{"compound": "diamond cubic silicon", "system": "Ni_{i}–In_{Si} pair, charge 0, spin 1/2, about Cs symmetry, nucleus: Si with 4 Si at 2.33 to 2.36 Å, 4.47 Å from the atom with the most spin, mean of 2 alike", "method": "PBEsol on HSE06 geometries", "remark": "the isotropic part lacks core polarization", "²⁹Si isotropic hf coupling (Axx + Ayy + Azz)/3 [MHz]": -13.7, "²⁹Si anisotropic HFCC A_aniso (A∥ = A_iso + 2A_aniso) [MHz]": -2.99}
{"compound": "beta-silicon nitride", "space_group": "P63/m, No. 176", "system": "Os_{Si}, charge +1, spin 1/2, about Cs symmetry, nucleus: Si with 4 N at 1.71 to 1.73 Å, 3.02 Å from the atom with the most spin, mean of 2 alike", "method": "r2SCAN on HSE06 geometries", "remark": "the isotropic part lacks core polarization", "²⁹Si isotropic hf coupling (Axx + Ayy + Azz)/3 [MHz]": 4.87, "²⁹Si anisotropic HFCC A_aniso (A∥ = A_iso + 2A_aniso) [MHz]": -0.62}
{"compound": "4H-silicon carbide", "system": "Be_{C}, 4H polytype, charge +1, spin 3/2, on the quasi-cubic site of C, about C3v symmetry, nucleus: Si with 4 C at 1.87 to 1.89 Å, 4.79 Å from the atom with the most spin, mean of 6 alike", "method": "DD-PBE0 on HSE06 geometries", "remark": "this charge is never the stable one; the isotropic part lacks core polarization", "²⁹Si isotropic hf coupling (Axx + Ayy + Azz)/3 [MHz]": -2.97, "²⁹Si anisotropic HFCC A_aniso (A∥ = A_iso + 2A_aniso) [MHz]": -0.94}
{"compound": "low quartz (silica)", "system": "Cd_{Si}, charge +2, spin 2, about C2 symmetry, nucleus: Si with 4 O at 1.58 to 1.68 Å, 1.68 Å from the atom with the most spin, mean of 4 alike", "method": "PBEsol on HSE06 geometries", "remark": "a lower, rearranged state exists; the ground state is unsure; the isotropic part lacks core polarization", "²⁹Si isotropic hf coupling (Axx + Ayy + Azz)/3 [MHz]": 7.65, "²⁹Si anisotropic HFCC A_aniso (A∥ = A_iso + 2A_aniso) [MHz]": -0.16}
{"compound": "zircon (ZrSiO4)", "system": "H_{i}–La_{Zr} pair, charge -1, spin 1/2, about C1 symmetry, nucleus: Si with 4 O at 1.59 to 1.68 Å, 3.94 Å from the atom with the most spin", "method": "r2SCAN on HSE06 geometries", "remark": "this charge is never the stable one; the isotropic part lacks core polarization", "²⁹Si isotropic hf coupling (Axx + Ayy + Azz)/3 [MHz]": -5.62, "²⁹Si anisotropic HFCC A_aniso (A∥ = A_iso + 2A_aniso) [MHz]": -0.41}
{"compound": "HfSiO4", "space_group": "I41/amd", "system": "La on Hf's site next to a vacancy of O, charge +2, spin 1/2, about C1 symmetry, nucleus: Si with 4 O at 1.61 to 1.65 Å, 2.88 Å from the atom with the most spin", "method": "DFT-HSE06", "remark": "the defect's images may have set the spin's place; the isotropic part lacks core polarization", "²⁹Si isotropic hf coupling (Axx + Ayy + Azz)/3 [MHz]": 11.7, "²⁹Si anisotropic HFCC A_aniso (A∥ = A_iso + 2A_aniso) [MHz]": -0.53}
{"compound": "zinc blende Si0.5Ge0.5", "space_group": "F-43m, No. 216", "system": "Cr_{i}, an ordered alloy, charge +1, spin 5/2, about Td symmetry, nucleus: Si with 4 Ge at 2.40 Å, 6.07 Å from the atom with the most spin, mean of 12 alike", "method": "PBEsol on HSE06 geometries", "remark": "the isotropic part lacks core polarization", "²⁹Si isotropic hf coupling (Axx + Ayy + Azz)/3 [MHz]": -1.61, "²⁹Si anisotropic HFCC A_aniso (A∥ = A_iso + 2A_aniso) [MHz]": -0.19}